Simulation summary

DFT-r2SCAN predicts that a neutral Ru vacancy in RuPtO4 (I41md) (24-atom cell) has a D(E) averaged from about 0.4 eV below to about 0.4 eV above E_F of 0.477 states/eV per atom.

r²SCAN+D3(BJ)-ATM gives vanadium substituting for Nb in NbWMoS6 (P3m1) (1 in every 4 substituted) a D(E) averaged from about 0.4 eV below to about 0.4 eV above E_F of 0.152 states/eV per atom, an electron spin polarization in an energy window around E_F of -6.52 %, a cell spin magnetic moment of 2.187 μB and a highest spin magnetic moment among all atomic sites of 1.295 μB.

DFT-HSE06 predicts that vanadium substituting for Si in TaSi2 (tantalum disilicide) (P3212) (1 in every 18 substituted) has a D(E) averaged from about 0.4 eV below to about 0.4 eV above E_F of 0.265 states/eV per atom.

r²SCAN-L predicts that Mn3SnN (Pm-3m) has a D(E) averaged from about 0.4 eV below to about 0.4 eV above E_F of 0.775 states/eV per atom, an electron spin polarization in an energy window around E_F of 5.73 % and a highest spin magnetic moment among all atomic sites of 0.890 μB. When Mn3SnN (T1 tetragonal (c/a > 1)) is measured, the ordered moment is 3.5 μB (for Mn, Mn(III) site, approximate, preliminary data, neutron diffraction).

OFR2 predicts that FeCo4Ni4 (I4/mmm) (remark: doubtful: it includes the strain energy of another functional's geometry) has a ΔH_f of -0.01 eV per atom.

DFT-HSE06 predicts that a (110)-oriented surface of Mg2PtSn (P4/mmm) (6.6 Å slab) (remark: doubtful) has an E_vac − E_F of 4.20 eV.

DFT (LDA) gives the (100) surface of ScNiSn (Pnma) (6.6 Å film) an E_vac − E_F of 4.04 eV.

rVV10 gives an atomically thin sheet of Ge4SSe3 (P21/m) (layer count 3) an IP of 4.87 eV.